Computed values

crystal, space group, system, theory, result
Sb3P, #2, -, rVV10, frequency of the lowest Γ-point optical mode (negative values denote imaginary frequencies) 41.87 cm-1
TlCaSbBr2Cl4, #5, +3% [001] uniaxial strain, MACE-MPA-0 (machine-learned potential), strain energy Es 1.003 meV atom⁻¹; σ_uniaxial (tensile > 0) 0.296 GPa